crystal, symmetry, functional, remark, result
K5AuP2, P63/mmc, r2SCAN + SOC, "The undoped crystal's own electrons and holes change the coefficient by 10 μV/K or more up to 10¹⁸ per cm³ at 600 K and up to 10¹⁹ at 900 K, and the second set's often at heavier doping and lower temperature too. Those values, of which some even have their sign reversed, hang on the gap, and on giving electrons and holes the same relaxation time. r2SCAN usually makes a gap too narrow. HSE06 gives these bands a gap of 1.23 eV", intrinsic carrier concentration at 600 K 2.9e+16 per cm³; intrinsic carrier concentration at 900 K 9e+17 per cm³
CdGa4Sb4Se, "R3m, #160", r2SCAN + SOC, "The undoped crystal's own electrons and holes change the coefficient by 10 μV/K or more up to 10¹⁸ per cm³ at 600 K and up to 10¹⁹ at 900 K, and the second set's often at heavier doping and lower temperature too. Those values, of which some even have their sign reversed, hang on the gap, and on giving electrons and holes the same relaxation time. r2SCAN usually makes a gap too narrow. HSE06 gives these bands a gap of 0.60 eV", intrinsic carrier concentration at 300 K 4.2e+15 per cm³; intrinsic carrier concentration at 600 K 2.2e+17 per cm³; intrinsic carrier concentration at 900 K 1.5e+18 per cm³
hexagonal trirubidium antimonide, -, HSE06 + SOC, -, intrinsic carrier concentration at 600 K 3.1e+17 per cm³; intrinsic carrier concentration at 900 K 3.6e+18 per cm³
GaGeSb, "P-3m1, #164", r2SCAN + SOC, "The undoped crystal's own electrons and holes change the coefficient by 10 μV/K or more up to 10²⁰ per cm³ at 300 K, up to 10²⁰ at 600 K and up to 10²⁰ at 900 K, and the second set's often at heavier doping and lower temperature too. Those values hang on the overlap, and on giving electrons and holes the same relaxation time. r2SCAN can close a real gap. HSE06 gives these bands no gap", intrinsic carrier concentration at 300 K 7e+19 per cm³; intrinsic carrier concentration at 600 K 9e+19 per cm³; intrinsic carrier concentration at 900 K 1.2e+20 per cm³
Au4SnP10, R3m, r2SCAN + SOC, "The undoped crystal's own electrons and holes change the coefficient by 10 μV/K or more up to 10²⁰ per cm³ at 300 K, up to 10²⁰ at 600 K and up to 10²¹ at 900 K, and the second set's often at heavier doping and lower temperature too. Those values, of which some even have their sign reversed, hang on the overlap, and on giving electrons and holes the same relaxation time. r2SCAN can close a real gap. HSE06 gives these bands no gap", intrinsic carrier concentration at 300 K 1e+20 per cm³; intrinsic carrier concentration at 600 K 1.1e+20 per cm³; intrinsic carrier concentration at 900 K 1.3e+20 per cm³
RbCu2VS4, "Ama2, #40", r2SCAN + SOC, "The undoped crystal's own electrons and holes change the coefficient by 10 μV/K or more up to 10¹⁸ per cm³ at 900 K, and the second set's often at heavier doping and lower temperature too. Those values hang on the gap, and on giving electrons and holes the same relaxation time. r2SCAN usually makes a gap too narrow. HSE06 gives these bands a gap of 2.13 eV", intrinsic carrier concentration at 600 K 3.8e+15 per cm³; intrinsic carrier concentration at 900 K 4.6e+17 per cm³
ordered W0.75Mo0.25Te2, "P-6m2, #187", r2SCAN + SOC, "The undoped crystal's own electrons and holes change the coefficient by 10 μV/K or more up to 10¹⁸ per cm³ at 600 K and up to 10¹⁹ at 900 K, and the second set's often at heavier doping and lower temperature too. Those values hang on the gap, and on giving electrons and holes the same relaxation time. r2SCAN usually makes a gap too narrow", intrinsic carrier concentration at 600 K 1.2e+17 per cm³; intrinsic carrier concentration at 900 K 2.6e+18 per cm³
K2PtAs2, "Cmcm, #63", r2SCAN + SOC, "The undoped crystal's own electrons and holes change the coefficient by 10 μV/K or more up to 10¹⁸ per cm³ at 300 K, up to 10²⁰ at 600 K and up to 10²⁰ at 900 K, and the second set's often at heavier doping and lower temperature too. Those values hang on the gap, and on giving electrons and holes the same relaxation time. r2SCAN usually makes a gap too narrow. HSE06 gives these bands a gap of 0.86 eV", intrinsic carrier concentration at 300 K 2.4e+17 per cm³; intrinsic carrier concentration at 600 K 1.5e+19 per cm³; intrinsic carrier concentration at 900 K 6.6e+19 per cm³